- Sc$_3$InGa$_2$N$_6$ (space group Cm), -0.75% biaxial strain in the (001) plane: DFT-PBEsol elastic strain energy 1.169 meV per atom, mean in-plane stress σ$_∥$ (positive = tensile) -2.384 GPa
- cubic Na3SbSe4 (space group I-43m), +1% biaxial strain in the (001) plane: MACE-MPA-0 (machine-learned potential) elastic strain energy 0.624 meV per atom, mean in-plane stress σ$_∥$ (positive = tensile) 0.362 GPa
- GeSi$_5$ (space group I$\bar{4}$m2), -2.25% biaxial strain in the (001) plane, other dimensions held: DFT-r2SCAN elastic strain energy 15.22 meV per atom, mean in-plane stress σ$_∥$ (positive = tensile) -5.531 GPa
- HfTiSe$_2$Te$_2$, sheet, +2% biaxial strain in its plane: DFT-PBE elastic strain energy 5.758 meV per atom, mean in-plane 2D stress (positive = tensile) 1.178 N/m
- ScAlO3 (space group R3c), +2% uniaxial strain along [1-100]: rigid-ion Morse (force field) elastic strain energy 3.664 meV per atom, uniaxial stress (tension positive) 5.787 GPa
- NaI (space group Fm-3m), -1.2% biaxial strain in the (001) plane: DFT-PBEsol elastic strain energy 1.776 meV per atom, mean in-plane stress σ$_∥$ (positive = tensile) -0.549 GPa
- WTaTe$_4$, sheet, -0.75% biaxial strain in its plane: MACE-MPA-0 (machine-learned potential) elastic strain energy 1.249 meV per atom, mean in-plane 2D stress (positive = tensile) -0.711 N/m
- Hf$_2$ZrS$_3$Se$_3$, sheet, +2% uniaxial strain along a shortest lattice vector, other dimensions held: PET-MAD-S 1.6+D3(BJ) (machine-learned potential) elastic strain energy 3.572 meV per atom, uniaxial stress as force per unit width (positive for tension) 1.403 N/m
- Sc$_4$InAlN$_6$ (space group C2/m), -1% uniaxial strain along [001]: PET-OMat-S (machine-learned potential) elastic strain energy 1.222 meV per atom, uniaxial stress (tension positive) -3.469 GPa
- YSc$_4$N$_5$ (space group R$\bar{3}$m), +1% uniaxial strain along [0001]: DFT-PBEsol elastic strain energy 1.311 meV per atom, uniaxial stress (tension positive) 3.764 GPa
- Ag4CuNiSn2 (space group Pm), -1.2% biaxial strain in the (010) plane: PET-OMat-S (machine-learned potential) elastic strain energy 1.360 meV per atom, mean in-plane stress σ$_∥$ (positive = tensile) -1.043 GPa
- MnFe$_2$Ni$_3$ (space group Pmma), -1.5% uniaxial strain along [001]: DFT-PBE (remark: doubtful) elastic strain energy -0.545 meV per atom
- ScAlSi$_2$O$_7$ (space group C2), +0.75% biaxial strain in the (100) plane: SevenNet-l3i5 (machine-learned potential) elastic strain energy 0.912 meV per atom, mean in-plane stress σ$_∥$ (positive = tensile) 1.815 GPa
- In$_2$Ga$_2$SSe$_3$ (space group P3m1), +1.5% uniaxial strain along [1-100]: r2SCAN+D4 elastic strain energy 1.350 meV per atom, uniaxial stress (tension positive) 1.093 GPa
- Ag$_2$Cu$_2$Al (space group R3m), +1.2% uniaxial strain along [0001]: DFT-PBE elastic strain energy 0.790 meV per atom, uniaxial stress (tension positive) 1.391 GPa
- MgZnO$_2$ (space group Pmmn), +3.6% uniaxial strain along [001], other dimensions held: PET-OMAD-S (machine-learned potential) elastic strain energy 10.83 meV per atom, uniaxial stress (tension positive) 9.640 GPa